Relaxed structures from a DFT study of S on C's site at the C core of the Lomer edge dislocation in SiC (F-43m)

They can include metastable forms and reference structures, such as a clean host or a free molecule. Learned potentials proposed many of the starting structures, and made any amorphous part.

The defect in the dipole's cell (C279SSi280, charge +2), relaxed in r2SCAN:
560
Lattice="15.3561 -15.482 -1.5404 15.3562 15.482 1.5401 0 0 12.3218" pbc="T T T"
Si 15.324 -13.817 0
C 13.922 -12.651 0
C 16.968 -12.727 0
Si 15.746 -9.395 0
Si 18.821 -9.448 -0.001
Si 12.738 -9.312 0
Si 9.728 -9.2 0
C 20.425 -8.36 -0.002
C 14.276 -8.263 0
C 17.31 -8.307 -0.001
C 8.186 -8.194 0
C 11.27 -8.206 0
Si 6.65 -5.16 0
Si 9.724 -5.159 0
Si 12.731 -5.071 0
Si 15.721 -4.991 -0.001
Si 18.796 -4.96 -0.003
Si 21.915 -4.924 -0.016
Si 25.115 -4.901 0.006
C 8.187 -4.176 0
C 5.179 -4.058 0
C 11.195 -4.058 0
C 14.16 -3.906 0
C 17.205 -3.862 0
C 20.316 -3.8 -0.002
C 26.769 -3.807 -0.013
C 23.501 -3.714 -0.012
Si 7.04 -1.038 0
Si 9.338 -1.039 0
Si 4.184 -0.677 -0.001
Si 12.196 -0.678 0
Si 1.14 -0.581 -0.003
Si 15.245 -0.584 -0.001
Si 18.343 -0.516 -0.003
Si 28.767 -0.511 -0.018
Si 21.53 -0.36 -0.015
C 15.072 -14.906 1.541
Si 14.079 -11.554 1.542
Si 17.124 -11.632 1.54
C 18.757 -10.564 1.54
C 15.665 -10.489 1.54
C 12.681 -10.37 1.54
Si 8.186 -7.179 1.54
Si 11.271 -7.183 1.54
Si 14.283 -7.194 1.54
Si 17.315 -7.198 1.54
Si 20.416 -7.221 1.54
Si 23.533 -7.223 1.54
C 6.64 -6.175 1.54
C 9.733 -6.175 1.54
C 12.776 -6.117 1.54
C 15.783 -6.083 1.54
C 18.857 -6.081 1.54
C 21.972 -6.049 1.54
Si 8.188 -3.173 1.54
Si 5.255 -3.016 1.54
Si 11.122 -3.016 1.54
Si 14.032 -2.822 1.54
Si 17.072 -2.763 1.54
Si 27.07 -2.818 1.54
Si 20.178 -2.685 1.54
Si 23.196 -2.719 1.54
C 6.773 -2.046 1.54
C 9.603 -2.048 1.54
C 3.934 -1.757 1.54
C 12.443 -1.758 1.54
C 15.457 -1.671 1.54
C 18.536 -1.613 1.54
C 28.566 -1.609 1.54
C 21.708 -1.497 1.54
S 25.278 -1.486 1.54
Si 6.236 1.434 1.54
Si 10.142 1.432 1.54
Si 3.052 1.597 1.54
Si 13.327 1.595 1.54
Si 16.416 1.659 1.54
Si 19.438 1.756 1.54
Si 27.664 1.788 1.54
Si 22.256 2.088 1.54
Si 24.839 2.112 1.54
C 8.185 2.408 1.54
C 4.778 2.654 1.54
C 11.596 2.654 1.54
C 14.764 2.754 1.54
C 17.818 2.824 1.54
C 20.704 3.043 1.54
C 26.392 3.056 1.54
C 23.542 3.327 1.54
Si 6.617 5.938 1.54
Si 9.752 5.938 1.54
Si 12.907 6.032 1.54
Si 15.988 6.079 1.54
Si 18.995 6.161 1.54
Si 21.999 6.28 1.54
C 8.184 7.108 1.54
C 11.299 7.127 1.54
C 14.421 7.172 1.539
C 17.456 7.214 1.54
C 20.459 7.276 1.54
Si 19.001 10.409 1.54
Si 12.942 10.5 1.526
Si 16.014 10.485 1.538
C 14.526 11.619 1.539
C 17.571 11.576 1.54
Si 15.326 -13.815 3.085
C 16.97 -12.726 3.081
C 13.928 -12.644 3.085
Si 15.746 -9.395 3.081
Si 18.821 -9.448 3.081
Si 12.739 -9.312 3.081
Si 9.728 -9.199 3.081
C 20.425 -8.36 3.082
C 14.277 -8.263 3.08
C 17.31 -8.307 3.081
C 8.185 -8.194 3.08
C 11.27 -8.205 3.08
Si 6.65 -5.16 3.08
Si 9.724 -5.159 3.08
Si 12.731 -5.071 3.08
Si 15.721 -4.991 3.081
Si 18.796 -4.96 3.083
Si 21.915 -4.924 3.096
Si 25.115 -4.901 3.075
C 8.187 -4.176 3.08
C 5.179 -4.058 3.08
C 11.195 -4.058 3.08
C 14.16 -3.906 3.08
C 17.205 -3.862 3.081
C 20.316 -3.8 3.083
C 26.769 -3.807 3.093
C 23.501 -3.714 3.093
Si 7.04 -1.038 3.081
Si 9.338 -1.04 3.081
Si 4.184 -0.677 3.081
Si 12.196 -0.678 3.081
Si 1.14 -0.581 3.084
Si 15.245 -0.584 3.081
Si 18.343 -0.516 3.084
Si 28.766 -0.511 3.098
Si 21.53 -0.36 3.095
C 5.897 0.377 3.081
C 10.479 0.377 3.081
C 2.801 0.515 3.081
C 13.577 0.514 3.081
C 16.664 0.573 3.081
C 19.763 0.665 3.08
C 27.358 0.695 3.1
C 22.732 1.062 3.083
C 24.363 1.1 3.088
Si 8.186 3.572 3.081
Si 4.905 3.758 3.081
Si 11.469 3.757 3.08
Si 14.61 3.846 3.081
Si 17.659 3.914 3.081
Si 20.608 4.101 3.081
Si 26.482 4.116 3.083
Si 23.54 4.3 3.08
C 6.594 4.781 3.08
C 9.778 4.781 3.08
C 12.972 4.919 3.08
C 16.069 4.988 3.08
C 19.054 5.105 3.08
C 22.01 5.272 3.08
C 25.073 5.272 3.08
Si 11.301 8.264 3.08
Si 14.418 8.276 3.08
Si 17.45 8.282 3.08
Si 20.459 8.297 3.08
C 9.739 9.442 3.08
C 12.871 9.399 3.08
C 15.947 9.396 3.08
C 18.954 9.364 3.08
Si 14.687 12.714 3.08
Si 17.706 12.658 3.08
C 16.282 13.814 3.08
Si 25.624 -0.186 3.306
C 15.072 -14.905 4.621
Si 14.082 -11.552 4.625
Si 17.125 -11.631 4.622
C 18.758 -10.564 4.621
C 15.667 -10.487 4.622
C 12.682 -10.367 4.622
Si 8.186 -7.179 4.62
Si 11.271 -7.182 4.621
Si 14.285 -7.193 4.621
Si 17.317 -7.196 4.622
Si 20.42 -7.218 4.625
Si 23.538 -7.218 4.622
C 6.639 -6.175 4.62
C 9.733 -6.175 4.621
C 12.776 -6.117 4.621
C 15.785 -6.083 4.621
C 18.86 -6.08 4.623
C 21.976 -6.049 4.63
Si 8.188 -3.173 4.621
Si 5.253 -3.016 4.621
Si 11.123 -3.016 4.621
Si 14.036 -2.822 4.621
Si 17.086 -2.761 4.622
Si 20.236 -2.672 4.625
Si 26.861 -2.663 4.634
Si 23.505 -2.531 4.63
C 6.772 -2.047 4.621
C 9.604 -2.048 4.621
C 3.931 -1.758 4.621
C 12.444 -1.758 4.621
C 15.462 -1.671 4.621
C 18.554 -1.614 4.621
C 28.542 -1.609 4.624
C 21.762 -1.482 4.623
C 25.343 -1.467 4.643
Si 6.236 1.434 4.621
Si 10.142 1.432 4.621
Si 3.053 1.598 4.622
Si 13.327 1.595 4.621
Si 16.415 1.66 4.622
Si 19.436 1.758 4.623
Si 27.675 1.793 4.648
Si 22.252 2.089 4.626
C 8.185 2.408 4.621
C 4.779 2.654 4.621
C 11.596 2.654 4.621
C 14.764 2.754 4.621
C 17.817 2.825 4.621
C 20.7 3.046 4.62
C 26.395 3.062 4.626
C 23.533 3.336 4.624
Si 6.617 5.938 4.622
Si 9.752 5.938 4.621
Si 12.906 6.032 4.621
Si 15.988 6.079 4.621
Si 18.994 6.161 4.621
Si 21.999 6.28 4.621
C 8.184 7.108 4.621
C 11.299 7.127 4.621
C 14.42 7.172 4.622
C 17.456 7.215 4.621
C 20.459 7.276 4.62
Si 19.001 10.409 4.621
Si 12.942 10.5 4.635
Si 16.014 10.485 4.622
C 14.526 11.619 4.622
C 17.571 11.576 4.621
Si 24.832 2.132 4.651
Si 15.322 -13.815 6.161
C 16.97 -12.726 6.161
C 13.922 -12.647 6.161
Si 15.748 -9.393 6.161
Si 18.824 -9.447 6.162
Si 12.74 -9.309 6.161
Si 9.728 -9.197 6.161
C 20.428 -8.358 6.163
C 14.278 -8.261 6.161
C 17.313 -8.305 6.162
C 8.185 -8.192 6.161
C 11.27 -8.204 6.161
Si 6.649 -5.16 6.161
Si 9.725 -5.159 6.161
Si 12.733 -5.07 6.161
Si 15.727 -4.989 6.161
Si 18.811 -4.953 6.162
Si 21.954 -4.884 6.164
Si 25.122 -4.879 6.161
C 8.187 -4.176 6.161
C 5.178 -4.058 6.161
C 11.196 -4.058 6.161
C 14.163 -3.906 6.161
C 17.212 -3.861 6.161
C 20.334 -3.793 6.162
C 26.753 -3.79 6.16
C 23.542 -3.687 6.158
Si 7.039 -1.038 6.161
Si 9.338 -1.04 6.161
Si 4.182 -0.677 6.161
Si 12.197 -0.678 6.161
Si 1.135 -0.582 6.163
Si 15.247 -0.584 6.161
Si 18.349 -0.516 6.162
Si 28.749 -0.508 6.167
Si 21.541 -0.359 6.167
Si 25.552 -0.348 6.194
C 5.897 0.377 6.161
C 10.479 0.377 6.161
C 2.8 0.514 6.161
C 13.577 0.513 6.161
C 16.665 0.573 6.161
C 19.762 0.669 6.161
C 27.338 0.681 6.166
C 22.727 1.069 6.162
C 24.365 1.075 6.164
Si 8.186 3.573 6.161
Si 4.906 3.758 6.162
Si 11.468 3.757 6.161
Si 14.609 3.846 6.161
Si 17.658 3.915 6.161
Si 20.606 4.102 6.162
Si 26.483 4.119 6.167
Si 23.538 4.304 6.166
C 6.594 4.781 6.162
C 9.778 4.782 6.161
C 12.972 4.919 6.161
C 16.068 4.988 6.161
C 19.053 5.106 6.161
C 22.008 5.274 6.162
C 25.073 5.275 6.162
Si 11.298 8.269 6.162
Si 14.416 8.277 6.165
Si 17.448 8.282 6.162
Si 20.458 8.297 6.161
C 12.87 9.396 6.169
C 15.946 9.396 6.162
C 18.953 9.364 6.161
C 9.74 9.45 6.159
Si 14.653 12.72 6.166
Si 17.698 12.659 6.162
C 16.272 13.812 6.161
C 15.072 -14.905 7.7
Si 14.082 -11.552 7.697
Si 17.125 -11.632 7.7
C 18.758 -10.564 7.701
C 15.668 -10.487 7.7
C 12.682 -10.368 7.7
Si 8.186 -7.179 7.702
Si 11.272 -7.182 7.701
Si 14.286 -7.193 7.701
Si 17.321 -7.194 7.701
Si 20.428 -7.209 7.701
Si 23.542 -7.21 7.701
C 6.639 -6.175 7.702
C 9.733 -6.175 7.701
C 12.777 -6.117 7.701
C 15.787 -6.082 7.701
C 18.864 -6.077 7.701
C 21.986 -6.036 7.701
Si 8.188 -3.173 7.701
Si 5.253 -3.016 7.701
Si 11.123 -3.016 7.701
Si 14.038 -2.822 7.701
Si 17.09 -2.76 7.701
Si 20.246 -2.667 7.701
Si 26.843 -2.666 7.701
Si 23.532 -2.533 7.701
C 6.772 -2.047 7.701
C 9.604 -2.048 7.701
C 3.931 -1.758 7.701
C 12.445 -1.759 7.701
C 15.464 -1.671 7.701
C 18.557 -1.613 7.701
C 28.534 -1.61 7.701
C 21.768 -1.48 7.701
C 25.322 -1.48 7.701
Si 6.236 1.434 7.701
Si 10.142 1.433 7.701
Si 3.052 1.597 7.701
Si 13.327 1.595 7.701
Si 16.416 1.66 7.701
Si 19.436 1.758 7.701
Si 27.66 1.775 7.701
Si 22.253 2.091 7.701
Si 24.834 2.103 7.701
C 8.185 2.407 7.701
C 4.779 2.654 7.701
C 11.596 2.654 7.701
C 14.763 2.754 7.701
C 17.816 2.826 7.701
C 20.7 3.047 7.701
C 26.39 3.056 7.701
C 23.541 3.329 7.701
Si 6.619 5.94 7.702
Si 9.752 5.94 7.702
Si 12.905 6.034 7.702
Si 15.987 6.079 7.702
Si 18.993 6.162 7.701
Si 21.997 6.283 7.701
C 8.187 7.11 7.702
C 11.298 7.129 7.702
C 14.42 7.172 7.703
C 17.455 7.215 7.702
C 20.457 7.277 7.701
Si 18.999 10.41 7.701
Si 12.92 10.528 7.705
Si 16.007 10.489 7.702
C 14.52 11.62 7.702
C 17.568 11.576 7.701
Si 15.326 -13.815 9.237
C 16.97 -12.727 9.241
C 13.928 -12.644 9.237
Si 15.747 -9.395 9.241
Si 18.823 -9.447 9.24
Si 12.739 -9.311 9.24
Si 9.728 -9.199 9.241
C 20.427 -8.359 9.239
C 14.277 -8.263 9.241
C 17.312 -8.307 9.241
C 8.186 -8.194 9.242
C 11.27 -8.205 9.242
Si 6.649 -5.16 9.242
Si 9.725 -5.159 9.242
Si 12.733 -5.07 9.241
Si 15.727 -4.989 9.241
Si 18.811 -4.953 9.24
Si 21.954 -4.884 9.238
Si 25.122 -4.879 9.241
C 8.187 -4.176 9.242
C 5.178 -4.058 9.242
C 11.196 -4.058 9.241
C 14.163 -3.906 9.241
C 17.212 -3.861 9.241
C 20.334 -3.793 9.241
C 26.753 -3.79 9.242
C 23.542 -3.687 9.244
Si 7.04 -1.038 9.241
Si 9.338 -1.04 9.241
Si 4.182 -0.677 9.241
Si 12.197 -0.678 9.241
Si 1.135 -0.582 9.24
Si 15.247 -0.584 9.241
Si 18.349 -0.516 9.24
Si 28.749 -0.508 9.234
Si 21.541 -0.359 9.236
Si 25.552 -0.348 9.208
C 5.897 0.377 9.241
C 10.479 0.377 9.241
C 2.8 0.514 9.241
C 13.577 0.513 9.241
C 16.665 0.573 9.241
C 19.762 0.669 9.241
C 27.338 0.681 9.236
C 22.727 1.069 9.24
C 24.365 1.075 9.238
Si 8.187 3.573 9.241
Si 4.907 3.758 9.241
Si 11.468 3.757 9.241
Si 14.609 3.846 9.241
Si 17.658 3.915 9.241
Si 20.606 4.102 9.241
Si 26.483 4.119 9.235
Si 23.538 4.304 9.236
C 6.595 4.781 9.241
C 9.778 4.782 9.241
C 12.971 4.919 9.241
C 16.069 4.988 9.242
C 19.053 5.106 9.242
C 22.008 5.274 9.24
C 25.073 5.275 9.24
Si 11.297 8.275 9.241
Si 14.411 8.283 9.241
Si 17.447 8.283 9.241
Si 20.458 8.298 9.242
C 12.866 9.405 9.241
C 15.945 9.397 9.241
C 18.952 9.364 9.242
C 9.742 9.452 9.241
Si 14.645 12.723 9.241
Si 17.696 12.66 9.241
C 16.27 13.812 9.241
C 15.072 -14.906 10.781
Si 14.079 -11.554 10.779
Si 17.124 -11.632 10.781
C 18.757 -10.564 10.781
C 15.665 -10.489 10.781
C 12.681 -10.37 10.781
Si 8.186 -7.179 10.782
Si 11.271 -7.183 10.781
Si 14.284 -7.194 10.781
Si 17.317 -7.197 10.78
Si 20.419 -7.218 10.777
Si 23.538 -7.218 10.78
C 6.64 -6.175 10.782
C 9.733 -6.175 10.782
C 12.776 -6.117 10.782
C 15.785 -6.083 10.781
C 18.86 -6.081 10.779
C 21.976 -6.049 10.772
Si 8.188 -3.173 10.782
Si 5.253 -3.016 10.781
Si 11.123 -3.016 10.782
Si 14.036 -2.822 10.781
Si 17.086 -2.761 10.78
Si 20.236 -2.672 10.777
Si 26.861 -2.663 10.768
Si 23.505 -2.531 10.772
C 6.772 -2.047 10.782
C 9.604 -2.048 10.782
C 3.932 -1.758 10.782
C 12.445 -1.758 10.782
C 15.462 -1.671 10.781
C 18.554 -1.614 10.781
C 28.542 -1.61 10.778
C 21.762 -1.482 10.779
C 25.343 -1.467 10.759
Si 6.236 1.434 10.781
Si 10.142 1.433 10.781
Si 3.053 1.597 10.78
Si 13.327 1.595 10.781
Si 16.415 1.66 10.781
Si 19.436 1.758 10.779
Si 27.675 1.793 10.754
Si 22.252 2.089 10.776
Si 24.832 2.132 10.751
C 8.185 2.407 10.781
C 4.779 2.654 10.781
C 11.596 2.654 10.781
C 14.764 2.754 10.781
C 17.817 2.825 10.782
C 20.701 3.046 10.782
C 26.395 3.062 10.776
C 23.533 3.336 10.778
Si 6.619 5.94 10.781
Si 9.752 5.94 10.781
Si 12.905 6.034 10.781
Si 15.987 6.079 10.781
Si 18.994 6.162 10.782
Si 21.999 6.28 10.781
C 8.186 7.11 10.781
C 11.298 7.129 10.781
C 14.42 7.172 10.78
C 17.455 7.215 10.781
C 20.458 7.276 10.782
Si 18.999 10.41 10.781
Si 12.92 10.528 10.778
Si 16.007 10.489 10.781
C 14.52 11.62 10.781
C 17.568 11.576 10.782
Si 25.624 -0.186 12.097
C 5.897 0.377 12.322
C 10.479 0.377 12.322
C 2.801 0.515 12.321
C 13.577 0.514 12.322
C 16.664 0.573 12.321
C 19.763 0.665 12.322
C 27.358 0.695 12.302
C 22.732 1.062 12.319
C 24.363 1.1 12.314
Si 8.186 3.573 12.322
Si 4.906 3.758 12.321
Si 11.468 3.757 12.322
Si 14.609 3.846 12.321
Si 17.659 3.914 12.322
Si 20.608 4.101 12.321
Si 26.482 4.116 12.319
Si 23.54 4.3 12.322
C 6.594 4.781 12.321
C 9.778 4.781 12.321
C 12.972 4.919 12.321
C 16.069 4.988 12.322
C 19.054 5.105 12.322
C 22.01 5.272 12.322
C 25.073 5.273 12.322
Si 11.298 8.269 12.321
Si 14.416 8.277 12.318
Si 17.449 8.282 12.321
Si 20.459 8.297 12.322
C 12.87 9.396 12.314
C 15.946 9.396 12.321
C 18.953 9.364 12.322
C 9.74 9.45 12.323
Si 14.653 12.72 12.317
Si 17.699 12.659 12.321
C 16.272 13.812 12.321
